La₂Sc₂Ge₂C (I4/mmm)
functional: r2SCAN
Ge 4p orbital occupancy per atom: 3.2
germanium 4p band centre (filled states only, Fermi level at zero): -1.75 eV
C 2p orbital occupancy per atom: 3.3
carbon 2p band centre (filled states only, Fermi level at zero): -2.28 eV

Bi2Cr3O8 (P63mc)
functional: r²SCAN+U
Cr spin moment magnitude (with SOC): 2.25 μ_B
total ms (with SOC): 7.99 μB per formula unit